BPSe4 (space group I-4) by HSE06 -> electronic permittivity 6.63, refractive index 2.57, birefringence 0.018, reflectance below the gap 0.194, electronic polarisability 21.7 Å³ per formula unit
clinopyroxene NaScGe₂O₆ by HSE06 -> electronic permittivity 3.10, refractive index 1.76, birefringence 0.026, reflectance below the gap 0.076, electronic polarisability 12.2 Å³ per formula unit